Computed values

Nb3MoMn8Sn4 (110) (space group #221) / r²SCAN / surface energy: 1.32 J/m2
Zn3NiTe5 (space group #1) / r2SCAN+rVV10 / net moment: 0.00 μB/atom
PO2 (space group #62) / r2SCAN+rVV10 / bulk modulus: 48 GPa
Fr2Te (110) (space group #225) / r²SCAN / surface energy: 0.17 J/m2
TiAlAs2 (space group #58) / r2SCAN+rVV10 / density: 4.72 g/cm³ / energy above competing phases: 85 meV/atom / cohesive energy: 4.46 eV/atom / states at Fermi level: 0.31 per eV per atom
NiMo2O6 (space group #136) / r2SCAN+U / shear modulus: 95 GPa / Young's modulus: 247 GPa
Fe4AlGeO8 (space group #4) / HSE / theoretical least direct gap: 1.27 eV
Ti3SiO (space group Cmcm), (010) surface / r²SCAN / work function: 3.76 eV
Fr3NiFe2O6 (space group #147) / r2SCAN+U / shear modulus: 25 GPa / Young's modulus: 68 GPa
Li2Ni5MnO8 (space group Cmcm) / r2SCAN+U / density: 5.70 g/cm³ / energy above competing phases: 37 meV/atom
Tl2CdSnTe4 (space group I-42m) / G₀W₀@r2SCAN (with r2SCAN's spin-orbit coupling added) / theoretical least direct gap by G0W0 with spin-orbit coupling: 1.06 eV / theoretical excess of the least direct gap over the band gap by G0W0 with spin-orbit coupling: 0.14 eV
Sc3Co2Al (space group #227) / r²SCAN / volume: 16.9 Å³/atom
Ti6CN (space group #163) / r²SCAN / energy of formation: -0.78 eV/atom
zinc blende BP / r²SCAN / density: 2.97 g/cm³ / cohesive energy: 5.27 eV/atom; vs measured: density 2.94 g/cm³ (zincblende), cohesive energy 229 kcal/mol (four-coordinate structure)
AlTa3N6 (space group Ia-3) / r2SCAN+rVV10 / energy of formation: -1.31 eV/atom
Cu4ZrO4 (space group P-1) / r²SCAN / net moment: 0.00 μB/atom